We ran r2SCAN+D3(BJ)-ATM on a neutral Ba vacancy in Ba2TaAs3 (space group Cmcm) (24-atom cell, from the pure elements) and found that its defect formation energy is 2.77 eV.